DFT results

* NbBaO2N (#123): DFT (r2SCAN) quadrupole coupling size (Nb) 148 MHz, highest NQR line (Nb) 24.7 MHz, field gradient Vzz (O) -3.47 ×10²¹ V/m², field gradient's asymmetry (O) 0.47, quadrupole coupling size (O) 2.15 MHz, highest NQR line (O) 0.619 MHz
* Mg2K2SbAs (#99): r2SCAN+rVV10 electron mass (in the ab plane) 0.22 m_e, electron mass (along c) 0.23 m_e
* Zr3S4 (#2): DFT (r2SCAN) mean Bader basin volume (Zr) 13.5 Å³, mean Bader basin volume (S) 24.7 Å³
* NiBa5 (#8): DFT (r2SCAN) site moments (Ni) -0.03 μB
* TiMnBa2O6 (#225): hybrid DFT (HSE06) theoretical least direct gap 2.82 eV
* Co4Ni7Pt (P-1): DFT (r2SCAN) log moment slope with log volume 0.60, hydrostatic bulk modulus 221 GPa
* Rh3ScLa2Sb4 (#115), 121Sb Mössbauer spectroscopy: DFT (r2SCAN) mean isomer shift against InSb 1.64 mm/s
* SnCdSr2Cl8 (#10): r2SCAN+rVV10 electron mass (along b) 0.49 m_e, electron mass (at 10° from c) 1.5 m_e, electron mass (at 10° from the normal to the bc plane) 12 m_e